Relaxed structures from a DFT study of S at the coincidence interface of Ru(0001) with N-terminated TiN(111)

They can include metastable forms and reference structures, such as a clean host or a free molecule. Learned potentials proposed many of the starting structures, and made any amorphous part.

A slab (N52Ru96STi39), relaxed in r2SCAN with the first 42 atoms held:
188
Lattice="10.8172 0 0 -5.4086 9.368 0 0 0 32.32" pbc="T T F"
Ti 9.144 0.447 12.426
Ti 2.055 4.119 12.426
Ti -0.004 6.265 12.419
Ti 2.906 6.959 12.419
Ti -2.037 8.423 12.426
Ti 0.85 9.132 12.419
Ti 4.148 1.972 12.506
Ti 7.049 2.635 12.461
Ti -0.861 3.333 12.506
Ti 4.997 4.84 12.461
Ti -2.885 5.514 12.461
Ti 5.874 7.683 12.506
Ti 1.251 1.207 12.551
N 6.66 4.33 13.327
N 5.814 1.442 13.391
N 8.689 2.129 13.389
N 3.739 3.672 13.389
N -1.234 5.041 13.391
N 4.582 6.506 13.391
N -3.267 7.187 13.389
N 2.965 0.698 13.546
N 0.834 2.946 13.546
N 1.654 5.78 13.539
N -0.399 7.939 13.539
N 2.498 8.637 13.539
N 5.362 9.345 13.546
Ru 1.289 4.349 15.199
Ru -1.455 8.971 15.199
Ru 3.919 9.037 15.199
Ru 2.671 1.917 15.264
Ru 5.382 1.933 15.306
Ru 8.087 2.047 15.318
Ru -0.074 2.081 15.264
Ru 3.969 4.234 15.318
Ru 6.66 4.33 15.319
Ru -1.444 4.422 15.306
Ru 2.573 6.64 15.287
Ru 5.222 6.634 15.306
Ru -2.895 6.707 15.318
Ru -0.114 6.713 15.287
Ru -4.252 8.99 15.264
Ru 1.293 9.004 15.287
N 0.008 0.008 6.518
N 2.912 0.729 6.518
N 5.825 1.448 6.506
N 8.744 2.166 6.508
N 0.836 2.884 6.518
N 3.745 3.607 6.508
N 6.66 4.33 6.5
N -1.244 5.047 6.506
N 1.668 5.767 6.503
N 4.582 6.494 6.506
N -3.325 7.216 6.508
N -0.416 7.935 6.504
N 2.503 8.655 6.504
Ti 1.252 7.452 7.244
Ti 4.576 0.246 7.261
Ti 7.49 0.969 7.254
Ti -0.414 1.687 7.273
Ti 2.501 2.409 7.273
Ti 5.411 3.13 7.253
Ti 8.323 3.847 7.253
Ti 0.422 4.567 7.261
Ti 3.335 5.292 7.254
Ti 6.247 6.011 7.253
Ti -1.661 6.728 7.254
Ti 4.166 8.176 7.261
Ti -3.74 8.892 7.273
N 9.162 0.487 8.803
N 1.251 1.207 8.825
N 4.157 1.929 8.805
N 7.078 2.651 8.794
N -0.827 3.362 8.805
N 2.081 4.084 8.803
N 4.997 4.807 8.794
N -2.913 5.531 8.794
N 0.001 6.249 8.788
N 2.919 6.971 8.788
N 5.833 7.698 8.805
N -2.08 8.418 8.803
N 0.834 9.136 8.788
Ti 0.008 0.006 9.946
Ti 2.913 0.732 9.947
Ti 5.809 1.436 9.916
Ti 8.737 2.157 9.917
Ti 0.833 2.884 9.946
Ti 3.74 3.617 9.917
Ti 6.66 4.33 9.888
Ti -1.226 5.041 9.916
Ti 1.673 5.784 9.905
Ti 4.579 6.513 9.917
Ti -3.315 7.215 9.917
Ti -0.405 7.922 9.905
Ti 2.486 8.652 9.905
N 4.578 0.24 11.143
N 7.492 0.962 11.126
N 5.407 3.124 11.11
N 8.331 3.847 11.11
N 0.425 4.571 11.143
N 3.327 5.293 11.126
N 6.242 6.017 11.11
N -1.657 6.735 11.126
N 1.251 7.452 11.139
N 4.159 8.178 11.142
N -0.403 1.688 11.176
N 2.495 2.4 11.176
N -3.746 8.902 11.176
Ru -0.101 0.439 17.341
Ru 2.601 0.42 17.342
Ru 5.299 0.416 17.348
Ru 8.021 0.432 17.337
Ru 1.266 2.768 17.333
Ru -0.081 5.108 17.346
Ru 2.606 5.105 17.335
Ru -1.456 7.457 17.334
Ru 1.254 7.454 17.333
Ru 3.952 7.47 17.345
Ru -1.433 2.776 17.365
Ru 3.956 2.751 17.366
Ru 6.668 2.776 17.374
Ru -2.811 5.113 17.374
Ru 5.314 5.104 17.373
Ru -4.169 7.465 17.368
Ru -0.091 1.995 19.495
Ru 2.615 1.982 19.495
Ru 5.321 1.985 19.487
Ru 8.025 1.995 19.486
Ru -1.447 4.338 19.483
Ru 1.265 4.33 19.471
Ru 3.968 4.323 19.484
Ru 6.667 4.332 19.497
Ru -2.806 6.671 19.488
Ru -0.096 6.673 19.465
Ru 2.612 6.67 19.465
Ru 5.309 6.668 19.488
Ru -4.155 9.017 19.479
Ru -1.45 9.013 19.477
Ru 1.261 9.02 19.465
Ru 3.961 9.024 19.476
Ru -0.09 0.428 21.641
Ru 2.613 0.429 21.642
Ru 5.317 0.427 21.643
Ru 8.024 0.427 21.638
Ru -1.439 2.771 21.641
Ru 1.261 2.775 21.624
Ru 3.964 2.769 21.641
Ru 6.671 2.77 21.643
Ru -2.793 5.117 21.645
Ru -0.087 5.117 21.631
Ru 2.61 5.116 21.626
Ru 5.317 5.116 21.644
Ru -4.147 7.461 21.636
Ru -1.439 7.458 21.617
Ru 1.262 7.456 21.621
Ru 3.962 7.457 21.621
Ru -4.145 9.018 23.746
Ru -0.089 1.986 23.776
Ru 2.614 1.987 23.775
Ru 5.317 1.99 23.768
Ru 8.027 1.99 23.768
Ru -1.44 4.334 23.767
Ru 1.263 4.341 23.763
Ru 3.966 4.334 23.765
Ru 6.672 4.336 23.769
Ru -2.797 6.679 23.774
Ru -0.082 6.673 23.763
Ru 2.608 6.671 23.763
Ru 5.323 6.678 23.773
Ru -1.445 9.02 23.772
Ru 1.264 9.016 23.765
Ru 3.972 9.02 23.772
Ru 5.308 0.435 25.818
Ru 8.043 0.433 25.817
Ru -1.435 2.757 25.817
Ru 1.264 2.818 25.806
Ru 3.965 2.755 25.817
Ru 6.674 2.772 25.806
Ru -2.802 5.127 25.816
Ru -0.088 5.116 25.81
Ru 2.62 5.114 25.811
Ru 5.336 5.127 25.816
Ru -1.401 7.437 25.804
Ru 3.929 7.436 25.803
Ru 1.267 7.461 25.808
Ru -0.181 0.485 25.885
Ru 2.716 0.488 25.883
Ru -4.144 7.346 25.88
S -4.139 9.016 27.461

A slab (N52Ru96STi39), relaxed in r2SCAN with the first 42 atoms held:
188
Lattice="10.8172 0 0 -5.4086 9.368 0 0 0 32.32" pbc="T T F"
Ti 9.144 0.447 12.426
Ti 2.055 4.119 12.426
Ti -0.004 6.265 12.419
Ti 2.906 6.959 12.419
Ti -2.037 8.423 12.426
Ti 0.85 9.132 12.419
Ti 4.148 1.972 12.506
Ti 7.049 2.635 12.461
Ti -0.861 3.333 12.506
Ti 4.997 4.84 12.461
Ti -2.885 5.514 12.461
Ti 5.874 7.683 12.506
Ti 1.251 1.207 12.551
N 6.66 4.33 13.327
N 5.814 1.442 13.391
N 8.689 2.129 13.389
N 3.739 3.672 13.389
N -1.234 5.041 13.391
N 4.582 6.506 13.391
N -3.267 7.187 13.389
N 2.965 0.698 13.546
N 0.834 2.946 13.546
N 1.654 5.78 13.539
N -0.399 7.939 13.539
N 2.498 8.637 13.539
N 5.362 9.345 13.546
Ru 1.289 4.349 15.199
Ru -1.455 8.971 15.199
Ru 3.919 9.037 15.199
Ru 2.671 1.917 15.264
Ru 5.382 1.933 15.306
Ru 8.087 2.047 15.318
Ru -0.074 2.081 15.264
Ru 3.969 4.234 15.318
Ru 6.66 4.33 15.319
Ru -1.444 4.422 15.306
Ru 2.573 6.64 15.287
Ru 5.222 6.634 15.306
Ru -2.895 6.707 15.318
Ru -0.114 6.713 15.287
Ru -4.252 8.99 15.264
Ru 1.293 9.004 15.287
N 0.006 0.008 6.518
N 2.911 0.729 6.517
N 5.824 1.448 6.506
N 8.743 2.166 6.508
N 0.835 2.884 6.518
N 3.743 3.607 6.508
N 6.659 4.33 6.499
N -1.245 5.047 6.505
N 1.667 5.767 6.503
N 4.581 6.494 6.506
N -3.326 7.216 6.507
N -0.417 7.935 6.503
N 2.502 8.655 6.503
Ti 1.25 7.452 7.244
Ti 4.575 0.246 7.26
Ti 7.489 0.969 7.253
Ti -0.415 1.687 7.272
Ti 2.499 2.409 7.273
Ti 5.41 3.131 7.253
Ti 8.322 3.848 7.252
Ti 0.421 4.567 7.261
Ti 3.334 5.292 7.253
Ti 6.245 6.011 7.252
Ti -1.662 6.728 7.253
Ti 4.165 8.176 7.261
Ti -3.741 8.893 7.272
N 9.162 0.487 8.803
N 1.251 1.207 8.825
N 4.157 1.929 8.804
N 7.077 2.651 8.793
N -0.827 3.363 8.805
N 2.08 4.084 8.803
N 4.997 4.807 8.794
N -2.913 5.531 8.793
N 0.001 6.249 8.787
N 2.918 6.971 8.788
N 5.832 7.698 8.805
N -2.081 8.418 8.803
N 0.834 9.137 8.788
Ti 0.008 0.006 9.946
Ti 2.912 0.731 9.946
Ti 5.809 1.436 9.916
Ti 8.736 2.158 9.917
Ti 0.832 2.884 9.946
Ti 3.74 3.617 9.918
Ti 6.659 4.33 9.888
Ti -1.226 5.04 9.916
Ti 1.672 5.783 9.905
Ti 4.578 6.513 9.916
Ti -3.315 7.215 9.917
Ti -0.406 7.922 9.905
Ti 2.485 8.652 9.906
N 4.577 0.24 11.142
N 7.492 0.962 11.126
N 5.406 3.124 11.11
N 8.33 3.847 11.11
N 0.425 4.572 11.143
N 3.326 5.293 11.126
N 6.242 6.018 11.11
N -1.657 6.735 11.126
N 1.251 7.452 11.139
N 4.159 8.178 11.142
N -0.404 1.688 11.176
N 2.495 2.399 11.176
N -3.747 8.902 11.176
Ru -0.105 0.437 17.335
Ru 2.595 0.417 17.338
Ru 5.296 0.414 17.346
Ru 8.017 0.43 17.337
Ru 1.261 2.766 17.336
Ru -0.085 5.106 17.346
Ru 2.603 5.104 17.335
Ru -1.462 7.458 17.338
Ru 1.252 7.454 17.334
Ru 3.948 7.47 17.346
Ru -1.436 2.776 17.366
Ru 3.953 2.75 17.364
Ru 6.664 2.775 17.374
Ru -2.814 5.112 17.372
Ru 5.31 5.102 17.372
Ru -4.171 7.466 17.366
Ru -0.097 1.991 19.492
Ru 2.604 1.978 19.49
Ru 5.314 1.983 19.485
Ru 8.016 1.994 19.484
Ru -1.454 4.337 19.485
Ru 1.258 4.327 19.471
Ru 3.958 4.323 19.483
Ru 6.66 4.33 19.495
Ru -2.813 6.675 19.488
Ru -0.105 6.673 19.464
Ru 2.604 6.667 19.465
Ru 5.303 6.669 19.482
Ru -4.16 9.013 19.494
Ru -1.462 9.008 19.475
Ru 1.252 9.015 19.467
Ru 3.955 9.02 19.473
Ru -0.104 0.425 21.641
Ru 5.306 0.423 21.638
Ru 8.011 0.421 21.631
Ru -1.45 2.771 21.633
Ru 1.248 2.769 21.634
Ru 3.954 2.765 21.628
Ru 6.656 2.769 21.638
Ru -2.806 5.113 21.639
Ru -0.102 5.114 21.63
Ru 2.599 5.112 21.631
Ru 5.307 5.112 21.632
Ru -1.451 7.455 21.649
Ru 1.248 7.455 21.62
Ru 3.952 7.456 21.631
Ru 2.602 0.427 21.657
Ru -4.162 7.455 21.651
Ru -0.086 6.663 23.748
Ru -0.098 1.988 23.773
Ru 2.6 2.007 23.751
Ru 5.299 1.989 23.771
Ru 8.01 1.988 23.76
Ru -1.452 4.334 23.77
Ru 1.243 4.327 23.768
Ru 3.958 4.326 23.769
Ru 6.654 4.335 23.772
Ru -2.808 6.667 23.774
Ru 2.6 6.679 23.768
Ru 5.289 6.664 23.75
Ru -4.165 9.018 23.776
Ru -1.45 9.018 23.774
Ru 1.247 9.009 23.77
Ru 3.955 9.01 23.769
Ru -0.138 0.448 25.819
Ru 5.346 0.446 25.816
Ru 8.011 0.426 25.812
Ru -1.455 2.77 25.81
Ru 1.24 2.782 25.812
Ru 3.962 2.78 25.81
Ru 6.659 2.768 25.811
Ru -2.805 5.069 25.813
Ru -0.096 5.102 25.809
Ru 2.603 5.112 25.805
Ru 5.299 5.097 25.81
Ru 1.264 7.455 25.809
Ru 3.936 7.453 25.81
Ru 2.601 0.404 25.858
Ru -4.137 7.468 25.855
Ru -1.476 7.467 25.855
S -2.809 8.235 27.606

A slab (N52Ru96STi39), relaxed in r2SCAN with the first 42 atoms held:
188
Lattice="10.8172 0 0 -5.4086 9.368 0 0 0 32.32" pbc="T T F"
Ti 9.144 0.447 12.426
Ti 2.055 4.119 12.426
Ti -0.004 6.265 12.419
Ti 2.906 6.959 12.419
Ti -2.037 8.423 12.426
Ti 0.85 9.132 12.419
Ti 4.148 1.972 12.506
Ti 7.049 2.635 12.461
Ti -0.861 3.333 12.506
Ti 4.997 4.84 12.461
Ti -2.885 5.514 12.461
Ti 5.874 7.683 12.506
Ti 1.251 1.207 12.551
N 6.66 4.33 13.327
N 5.814 1.442 13.391
N 8.689 2.129 13.389
N 3.739 3.672 13.389
N -1.234 5.041 13.391
N 4.582 6.506 13.391
N -3.267 7.187 13.389
N 2.965 0.698 13.546
N 0.834 2.946 13.546
N 1.654 5.78 13.539
N -0.399 7.939 13.539
N 2.498 8.637 13.539
N 5.362 9.345 13.546
Ru 1.289 4.349 15.199
Ru -1.455 8.971 15.199
Ru 3.919 9.037 15.199
Ru 2.671 1.917 15.264
Ru 5.382 1.933 15.306
Ru 8.087 2.047 15.318
Ru -0.074 2.081 15.264
Ru 3.969 4.234 15.318
Ru 6.66 4.33 15.319
Ru -1.444 4.422 15.306
Ru 2.573 6.64 15.287
Ru 5.222 6.634 15.306
Ru -2.895 6.707 15.318
Ru -0.114 6.713 15.287
Ru -4.252 8.99 15.264
Ru 1.293 9.004 15.287
S 9.168 0.491 5.653
N 10.594 0.077 6.395
N 8.805 1.933 6.393
N 2.684 8.826 6.383
N 2.873 0.712 6.488
N 5.826 1.438 6.546
N 3.746 3.607 6.484
N 6.695 4.303 6.476
N -1.258 5.024 6.474
N 1.674 5.808 6.472
N 4.591 6.5 6.546
N -3.336 7.238 6.478
N -0.391 7.933 6.471
N 0.828 2.886 6.556
Ti 8.334 3.845 7.246
Ti -1.66 6.727 7.247
Ti 4.535 0.228 7.274
Ti 2.522 2.414 7.292
Ti 5.395 3.143 7.277
Ti 0.432 4.61 7.27
Ti 3.33 5.273 7.274
Ti 6.277 5.983 7.269
Ti 1.241 7.454 7.251
Ti -3.743 8.882 7.262
Ti 7.337 1.006 7.521
Ti -0.295 1.796 7.546
Ti 4.204 8.025 7.533
N 7.097 2.645 8.746
N -2.908 5.518 8.719
N 0.013 6.258 8.704
N 2.91 6.987 8.736
N -2.093 8.422 8.724
N 0.842 9.123 8.734
N 1.241 1.195 8.774
N 4.138 1.929 8.774
N -0.839 3.363 8.755
N 2.092 4.102 8.772
N 5.008 4.789 8.764
N 5.839 7.71 8.751
N 9.166 0.485 8.86
Ti 2.878 0.746 9.947
Ti 3.737 3.616 9.926
Ti 6.668 4.295 9.893
Ti -1.195 5.041 9.902
Ti 1.702 5.809 9.905
Ti -3.335 7.202 9.905
Ti -0.408 7.951 9.898
Ti 10.808 0.004 10.005
Ti 5.788 1.428 9.953
Ti 8.746 2.137 9.982
Ti 0.845 2.906 9.989
Ti 4.583 6.488 9.962
Ti 2.501 8.662 9.968
N 4.566 0.236 11.146
N 7.479 0.967 11.145
N 5.403 3.129 11.113
N 8.334 3.858 11.102
N 0.42 4.586 11.144
N 3.324 5.284 11.136
N 6.257 6.009 11.108
N -1.655 6.736 11.105
N 1.238 7.448 11.137
N -0.395 1.698 11.196
N 2.501 2.402 11.183
N 4.165 8.161 11.165
N -3.739 8.892 11.172
Ru -0.104 0.438 17.336
Ru 2.595 0.418 17.337
Ru 5.296 0.415 17.346
Ru 8.017 0.431 17.336
Ru 1.262 2.765 17.335
Ru -0.084 5.107 17.345
Ru 2.604 5.104 17.336
Ru -1.459 7.456 17.336
Ru 1.251 7.453 17.333
Ru 3.95 7.47 17.346
Ru -1.436 2.776 17.364
Ru 3.953 2.751 17.364
Ru 6.665 2.776 17.372
Ru -2.814 5.113 17.373
Ru 5.31 5.104 17.373
Ru -4.173 7.465 17.364
Ru -0.095 1.992 19.49
Ru 2.605 1.981 19.491
Ru 5.315 1.984 19.484
Ru 8.017 1.994 19.484
Ru -1.452 4.338 19.483
Ru 1.258 4.327 19.471
Ru 3.96 4.323 19.485
Ru 6.661 4.33 19.495
Ru -2.811 6.673 19.484
Ru -0.103 6.672 19.465
Ru 2.606 6.669 19.465
Ru 5.302 6.668 19.484
Ru -4.163 9.015 19.491
Ru -1.457 9.01 19.471
Ru 1.254 9.016 19.466
Ru 3.956 9.021 19.471
Ru -0.102 0.427 21.64
Ru 2.605 0.427 21.64
Ru 5.309 0.425 21.636
Ru 8.013 0.424 21.632
Ru -1.451 2.77 21.634
Ru 1.251 2.771 21.64
Ru 3.955 2.768 21.634
Ru 6.661 2.768 21.638
Ru -2.803 5.114 21.639
Ru -0.098 5.114 21.636
Ru 2.6 5.113 21.632
Ru 5.306 5.112 21.638
Ru -4.158 7.456 21.634
Ru -1.45 7.456 21.632
Ru 1.251 7.454 21.625
Ru 3.953 7.455 21.636
Ru -0.101 1.989 23.77
Ru 2.602 1.989 23.77
Ru 5.307 1.989 23.768
Ru 8.013 1.988 23.768
Ru -1.453 4.331 23.768
Ru 1.25 4.331 23.766
Ru 3.954 4.33 23.768
Ru 6.659 4.332 23.77
Ru -2.805 6.675 23.768
Ru -0.101 6.674 23.766
Ru 2.602 6.673 23.766
Ru 5.307 6.674 23.768
Ru -4.158 9.015 23.77
Ru -1.454 9.015 23.766
Ru 1.252 9.014 23.766
Ru 3.955 9.015 23.766
Ru -0.099 0.428 25.816
Ru 2.604 0.43 25.816
Ru 5.311 0.426 25.813
Ru 8.013 0.427 25.813
Ru -1.451 2.771 25.812
Ru 1.251 2.77 25.816
Ru 3.957 2.769 25.812
Ru 6.661 2.769 25.811
Ru -2.803 5.113 25.811
Ru -0.099 5.116 25.813
Ru 2.603 5.113 25.813
Ru 5.307 5.112 25.812
Ru -4.158 7.454 25.813
Ru -1.451 7.455 25.813
Ru 1.252 7.454 25.811
Ru 3.953 7.453 25.813

A slab (N52Ru95STi39), relaxed in r2SCAN with the first 42 atoms held:
187
Lattice="10.8172 0 0 -5.4086 9.368 0 0 0 32.32" pbc="T T F"
Ti 9.144 0.447 12.426
Ti 2.055 4.119 12.426
Ti -0.004 6.265 12.419
Ti 2.906 6.959 12.419
Ti -2.037 8.423 12.426
Ti 0.85 9.132 12.419
Ti 4.148 1.972 12.506
Ti 7.049 2.635 12.461
Ti -0.861 3.333 12.506
Ti 4.997 4.84 12.461
Ti -2.885 5.514 12.461
Ti 5.874 7.683 12.506
Ti 1.251 1.207 12.551
N 6.66 4.33 13.327
N 5.814 1.442 13.391
N 8.689 2.129 13.389
N 3.739 3.672 13.389
N -1.234 5.041 13.391
N 4.582 6.506 13.391
N -3.267 7.187 13.389
N 2.965 0.698 13.546
N 0.834 2.946 13.546
N 1.654 5.78 13.539
N -0.399 7.939 13.539
N 2.498 8.637 13.539
N 5.362 9.345 13.546
Ru 1.289 4.349 15.199
Ru -1.455 8.971 15.199
Ru 3.919 9.037 15.199
Ru 2.671 1.917 15.264
Ru 5.382 1.933 15.306
Ru 8.087 2.047 15.318
Ru -0.074 2.081 15.264
Ru 3.969 4.234 15.318
Ru 6.66 4.33 15.319
Ru -1.444 4.422 15.306
Ru 2.573 6.64 15.287
Ru 5.222 6.634 15.306
Ru -2.895 6.707 15.318
Ru -0.114 6.713 15.287
Ru -4.252 8.99 15.264
Ru 1.293 9.004 15.287
N 0.006 0.008 6.517
N 2.91 0.729 6.517
N 5.823 1.448 6.505
N 8.742 2.166 6.507
N 0.834 2.884 6.517
N 3.743 3.607 6.507
N 6.659 4.33 6.499
N -1.246 5.047 6.505
N 1.666 5.767 6.503
N 4.58 6.494 6.505
N -3.326 7.216 6.507
N -0.418 7.935 6.503
N 2.501 8.655 6.503
Ti 1.25 7.452 7.244
Ti 4.574 0.246 7.26
Ti 7.488 0.969 7.253
Ti -0.416 1.687 7.272
Ti 2.499 2.409 7.272
Ti 5.409 3.131 7.253
Ti 8.321 3.848 7.252
Ti 0.42 4.567 7.26
Ti 3.333 5.292 7.253
Ti 6.245 6.011 7.252
Ti -1.663 6.728 7.253
Ti 4.164 8.177 7.26
Ti -3.742 8.892 7.272
N 9.161 0.487 8.803
N 1.25 1.207 8.825
N 4.156 1.93 8.804
N 7.077 2.651 8.793
N -0.828 3.362 8.804
N 2.08 4.085 8.803
N 4.996 4.806 8.793
N -2.914 5.532 8.793
N 0 6.249 8.787
N 2.918 6.971 8.787
N 5.832 7.698 8.804
N -2.081 8.418 8.803
N 0.833 9.137 8.788
Ti 0.008 0.006 9.946
Ti 2.911 0.733 9.947
Ti 5.809 1.434 9.916
Ti 8.735 2.159 9.916
Ti 0.831 2.884 9.946
Ti 3.74 3.617 9.916
Ti 6.659 4.33 9.888
Ti -1.226 5.041 9.917
Ti 1.672 5.782 9.904
Ti 4.576 6.514 9.917
Ti -3.317 7.214 9.916
Ti -0.407 7.923 9.904
Ti 2.486 8.653 9.905
N 4.577 0.24 11.142
N 7.492 0.962 11.126
N 5.405 3.124 11.11
N 8.33 3.847 11.11
N 0.425 4.572 11.142
N 3.326 5.293 11.126
N 6.242 6.018 11.11
N -1.657 6.735 11.126
N 1.25 7.452 11.139
N 4.158 8.178 11.142
N -0.404 1.689 11.176
N 2.495 2.399 11.176
N -3.748 8.902 11.176
Ru -0.105 0.437 17.336
Ru 2.595 0.416 17.335
Ru 5.296 0.412 17.346
Ru 8.017 0.428 17.335
Ru 1.261 2.764 17.337
Ru -0.086 5.106 17.349
Ru 2.605 5.102 17.337
Ru -1.46 7.456 17.337
Ru 1.251 7.454 17.336
Ru 3.95 7.468 17.348
Ru -1.435 2.776 17.366
Ru 3.951 2.751 17.365
Ru 6.666 2.775 17.383
Ru -2.811 5.113 17.374
Ru 5.309 5.102 17.372
Ru -4.174 7.464 17.364
Ru -0.096 1.992 19.491
Ru 2.602 1.981 19.488
Ru 5.314 1.982 19.48
Ru 8.016 1.99 19.483
Ru -1.452 4.336 19.495
Ru 1.258 4.328 19.473
Ru 3.96 4.322 19.492
Ru 6.66 4.33 19.493
Ru -2.811 6.671 19.484
Ru -0.102 6.669 19.468
Ru 2.604 6.668 19.468
Ru 5.299 6.664 19.484
Ru -4.166 9.013 19.493
Ru -1.457 9.006 19.47
Ru 1.256 9.015 19.475
Ru 3.953 9.018 19.472
Ru -0.104 0.426 21.64
Ru 2.604 0.425 21.636
Ru 5.309 0.421 21.628
Ru 8.013 0.426 21.635
Ru -1.452 2.767 21.632
Ru 1.249 2.77 21.632
Ru 3.953 2.768 21.626
Ru -2.806 5.112 21.636
Ru -0.102 5.11 21.639
Ru 2.606 5.107 21.634
Ru 5.309 5.109 21.639
Ru -4.16 7.451 21.634
Ru -1.451 7.454 21.625
Ru 1.25 7.458 21.63
Ru 3.956 7.454 21.633
Ru 6.659 2.766 21.653
Ru 5.296 1.978 23.731
Ru -0.097 1.996 23.773
Ru 2.598 1.983 23.763
Ru 7.998 1.986 23.773
Ru -1.448 4.33 23.769
Ru 1.257 4.336 23.762
Ru 3.958 4.323 23.777
Ru 6.658 4.318 23.778
Ru -2.794 6.673 23.77
Ru -0.093 6.672 23.763
Ru 2.604 6.67 23.76
Ru 5.309 6.664 23.77
Ru -4.163 9.009 23.758
Ru -1.455 9.013 23.758
Ru 1.251 9.016 23.774
Ru 3.952 9.017 23.766
Ru 8.06 0.344 25.837
Ru -0.098 0.443 25.809
Ru 2.593 0.417 25.807
Ru 5.255 0.386 25.809
Ru 3.888 2.735 25.809
Ru -1.364 2.76 25.845
Ru 1.294 2.783 25.806
Ru -0.095 5.115 25.82
Ru 2.609 5.119 25.819
Ru -2.751 5.205 25.846
Ru 5.267 5.186 25.839
Ru -4.142 7.444 25.806
Ru 1.259 7.447 25.817
Ru -1.412 7.492 25.804
Ru 3.954 7.453 25.8
S 7.051 3.042 25.855
